Simulation summary

* Pu2C3-type lanthanum sesquicarbide: PBEsol, harmonic lowest Γ-point optical phonon frequency (PBEsol, negative if imaginary) -78 1/cm, highest zone-centre vibrational frequency in PBEsol neglecting LO–TO splitting 1445 1/cm, lowest phonon frequency at cell-doubling q-points (PBEsol, negative if imaginary) -117 1/cm, PBEsol frequency of the most unstable phonon mode (negative, or 0 if no mode is unstable) -117 1/cm, PBEsol highest phonon frequency ω_max 1445 1/cm